Calculated properties

- amorphous SiO$_{2}$ film surface with an areal OH density of 4.1/nm², bis(2,4-dimethylpentadienyl)ruthenium adsorbed on a full inhibitor layer of acetic acid (bound by AcOH + OH* → C2H3O2* + H2O; 3.4 per nm²), 1.45 nm² cell: ωB97M-V//r2SCAN+rVV10 (remark: not checked against measurements; one patch of a glass that a learned potential made; the slab has a lower form) adsorption energy of the intact molecule, negative when bound -0.87 eV
- a-Si$_{3}$N$_{4}$ surface bearing 4.3 NH$_{2}$ groups and 4.3 NH groups per nm², (cyclopentadienyl)tris(dimethylamido)hafnium adsorbed on a full inhibitor layer of trichloro(propyl)silane (bound by Si(nPr)Cl3 + H* → SiC3H7Cl2* + HCl; 2.6 per nm²), 1.16 nm² cell: HSE06-D3(BJ)//r2SCAN+rVV10 (remark: not checked against measurements; one patch of a glass that a learned potential made; the slab has a lower form) adsorption energy of the intact molecule, negative when bound -0.83 eV
- pristine TiN(100), MoO2Cl2 adsorbed on a full inhibitor layer of hexafluoroacetylacetone (enol) (bound by Hhfac → C5HO2F6* + ½ H2; 2.8 per nm²), 1.78 nm² cell: r2SCAN+rVV10 (remark: not checked against measurements; its electronic state is in doubt) adsorption energy of the intact molecule, negative when bound -0.41 eV
- bare Ru(0001), phenol adsorbed, 1.01 nm² cell: r2SCAN+rVV10 adsorption energy of the intact molecule, negative when bound -2.93 eV